First-principles data

[HSE06 on r2SCAN geometries] a-InGaZnO₄ obtained at a quenching rate of 270 K ps⁻¹, O atom (of a hydroxyl; neighbours In at 2.22 Å (which has 6 O), In at 2.24 Å (3 O), Zn at 2.24 Å (5 O); H at 0.967 Å; 0.97 Å from the defect) at interstitial H (charge -1; as a hydroxyl; nearest metals Zn at 2.5 Å, In at 2.5 Å, In at 2.7 Å, Zn at 2.7 Å and Zn at 2.8 Å) (remark: such values missed their lab check; a learned potential made the glass; the structure isn't a minimum in HSE06; it may ionize in a larger cell; metals trap two of the electrons, and in HSE06 such forms are almost never as stable as charge +1; includes a lasting rearrangement of the glass): NQCC C_Q for ¹⁷O = -6.08 MHz, quadrupolar asymmetry parameter ηQ = 0.34